DFT results

perovskite (CaTiO₃)_8 cell with In occupying 1 and Nb occupying 1 of the Ti positions, lowest arrangement found, stress-free, space group P1, pseudocubic axes a ≤ b ≤ c
functional: DFT-PBEsol
remark: the same calculation in r2SCAN+rVV10 missed its lab check; the cell is polar, so this may be a frozen ferroelectric's response
frequency of the a-polarised soft phonon: 68 cm-1
soft-mode frequency along the b axis: 76 cm-1
soft TO mode frequency for E ∥ c: 68 cm-1
soft-mode fraction of the ionic dielectric constant along a: 0.37
soft-mode fraction of the ionic dielectric tensor component ε_ion,bb: 0.38
fraction of the c-axis ionic permittivity due to the soft mode: 0.18

(Y, Al) co-substituted perovskite BaTiO₃ (2 Y on Ba sites and 2 Al on Ti sites per 8 formula units), one quasi-random cell, stress-free, space group Cm, pseudocubic axes a ≤ b ≤ c
functional: DFT (LDA)
remark: the same calculation in r2SCAN+rVV10 missed its lab check; the cell is polar, so this may be a frozen ferroelectric's response
frequency of the a-polarised soft phonon: 79 cm-1
soft-mode frequency along the b axis: 79 cm-1
soft TO mode frequency for E ∥ c: 79 cm-1
soft-mode fraction of the ionic dielectric constant along a: 0.11
soft-mode fraction of the ionic dielectric tensor component ε_ion,bb: 0.11
fraction of the c-axis ionic permittivity due to the soft mode: 0.19